Within RPBE//rev-vdW-DF2, the surface reaction CH3CH2CHC_ads → CH3CHCHC_ads + H_ads on NiSi(010) terminated by both Ni and Si atoms (axis convention b < a < c) is found to have an activation barrier relative to the adsorbed reactant of 0.82 eV.
H-terminated Si(111) (one H per top Si atom) with 0.9 HCl per nm² adsorbed (periodic surface cell, 1.15 nm² in area) was studied in r²SCAN+rVV10 (remark: a rebuilt layer, which a real surface needn't reach; from a provisional projection), where its mean H-Si ICOHP for added H bonded to 1 Si equals -6.03 eV and its mean BO(H–Si) by ICOBI, added H bonded to 1 Si equals 0.88.
Within r²SCAN+rVV10, the etch step PF3(g) → F (on 1 Al) + PF2 (on 1 Al and 1 O) (PF3 breaking its P-F bond) on clean alpha-Al2O3 (0001) (simulation box with 1.37 nm² in-plane area) (remark: charges from the smooth valence density) is found to have a partial charge (Bader) on the reacting oxygen at the transition state of -1.54 e, a partial charge (Bader) on the reacting aluminum at the transition state of 2.48 e, a partial charge (Bader) on the reacting phosphorus at the transition state of 2.21 e and a partial charge (Bader) on the reacting fluorine at the transition state of -0.80 e.
Within DD-PBE0, O-site F in amorphous In-Ga mixed oxide ([In]:[Ga] = 1:5) (mean value over the sites) (remark: a learned potential made the glass; not checked against measurements; some of its traps are shallow in r2SCAN, and may ionise in a larger cell) is found to have a transition level (+1/−1) below Ec of 0.07 eV.
the monocation [Ga(HCO3)(OH)(H2O)4]⁺ in water solution (octahedral, singlet, ligand bound by 1 O, protonated at O; ligand, in any protonation state: carbonate) was studied in B3LYP-D4/C-PCM with no outer waters, where its r(Ga–O_lig) equals 1.977 Å, its r(Ga-OH) equals 1.859 Å, its shortest gallium–water bond length equals 2.022 Å and its longest Ga–O(H2O) bond equals 2.079 Å.
Within LDA, wurtzite Al0.67Sc0.33N with 8.33% Zn and 8.33% Ti on the cation sublattice (fully relaxed, single Al24Sc16Ti4Zn4N48 SQS) is found to have a basal-plane static dielectric constant at fixed strain of 10.89 and a static dielectric constant parallel to c at constant strain, ε∥^S of 19.83.
Within r²SCAN-D4/SMD//B3LYP-D4, the aqueous cleavage of the Si-N bond of Si(NH2)2F-NHSiH3 (a cluster model of silicon nitride) by HCl (3 further explicit waters, etchant at 1 mol/L, its parts already together, an alternative to the lowest path found, associative path) (remark: this method missed its lab check; ωB97M-V's Si-N barriers are far below those from measured etch rates) is found to have a Gibbs energy of activation at 25 °C taken as the largest increase from the reactants or any preceding minimum of 116.3 kJ/mol.
Within scalar-relativistic ωB97M-V, an isolated neutral Ne–Pb atom pair (lowest state found, referenced to the free atoms) (remark: not checked against measurements) is found to have a pair interaction energy at an interatomic distance of 0.6 Å of 711.5 eV, a pair interaction energy at an interatomic distance of 0.7 Å of 420.5 eV and a pair interaction energy at an interatomic distance of 0.8 Å of 261.2 eV.